First-principles data

OH-terminated amorphous SiO2 (4.1 OH nm⁻²), C atom (in a molecule with no bond to the surface; bonded to 2 H and 2 C; one of 2 alike) of intact adsorbed (benzene)(1,3-cyclohexadiene)ruthenium, adsorbed at a surface density of 0.69 × 10¹⁴ per cm² / PBEsol ΔSCF on r2SCAN+rVV10 geometries (remark: its lab check passed, but had no case like this; one small patch, and a learned potential made the glass; the surface is metastable, as it has a lower form) / BE(C 1s) relative to E_vac of the surface prior to adsorption (single-line experimental calibration) 289.82 eV
monoclinic HfO2(-111) hydroxylated to 2.3 bridged and 2.3 terminal OH groups/nm², C atom (bonded to 3 H and N; one of 6 alike) of intact adsorbed HfCp(NMe2)3, adsorbed at a surface density of 0.76 × 10¹⁴ per cm² / r2SCAN ΔSCF on r2SCAN+rVV10 geometries (remark: its lab check passed, but had no case like this) / BE(C 1s) relative to E_vac of the surface prior to adsorption (single-line experimental calibration) 290.53 eV
bare Ru(0001), C atom (in C8H20N2Si; bonded to 2 H, N and C; one of 4 alike) of reacted SiH2(NEt2)2 (split into C8H20N2Si (on Ru) and 2 × H (on Ru)), coverage 0.63 per nm² / PBEsol ΔSCF on r2SCAN+rVV10 geometries (remark: its lab check passed, but had no case like this; other products may be lower) / C 1s core-level binding energy relative to EF (calibrated against one experimental peak) 285.15 eV
Mo(110), with half a layer of O in threefold hollows (2×1), C atom (bonded to 3 H and C; one of 2 alike) of intact adsorbed 3-hexyne, coverage 0.89 per nm² / PBEsol ΔSCF on r2SCAN+rVV10 geometries (remark: its lab check passed, but had no case like this; a bond of the surface opens) / C 1s core-level binding energy relative to EF (calibrated against one experimental peak) 284.39 eV
amorphous Al2O3 with 7.2 OH per nm², C atom (bonded to 3 H and C; C-C 1.49 Å) of intact adsorbed acetone, coverage 0.90 per nm² / r2SCAN ΔSCF on r2SCAN+rVV10 geometries (remark: one small patch, and a learned potential made the glass; the surface is metastable, as it has a lower form) / BE(C 1s) relative to E_vac of the surface prior to adsorption (single-line experimental calibration) 291.59 eV
bare Ir(111), C atom (in C2H6N; bonded to 3 H and N; one of 2 alike) of reacted Sn(NMe2)4 (split into C6H18N3Sn (on Ir) and C2H6N (on Ir)), coverage 0.98 per nm² / RPBE ΔSCF on r2SCAN+rVV10 geometries (remark: its lab check passed, but had no case like this; other products may be lower) / C 1s core-level binding energy relative to EF (calibrated against one experimental peak) 285.00 eV